Within r2SCAN, Na_i in amorphous ZrB$_{2}$ (relaxed from the largest voids, site-averaged) (remark: a learned potential made the glass) is found to have a Bader effective charge of Na at the easiest hop's saddle, positive for electron loss of 0.72 e, a Na Bader volume in the transition state for the lowest-barrier migration hop of 7.1 Å^3, a μ(Na) at the saddle point, lowest-barrier hop of 0 μ_B and a minimum Na–neighbour separation at the saddle point of the most facile hop of 2.29 Å.